- CrPt5 [P4/mmm], (001)-plane biaxial strain: +0.5%: PBEsol+SOC (remark: doubtful: the run may have ended in a false, metastable or unconverged electronic or spin state) net magnetization 0.03 μB per atom
- MnPd2Pt9 [P4/mmm]: AM05 (remark: doubtful) net magnetization 0.35 μB per atom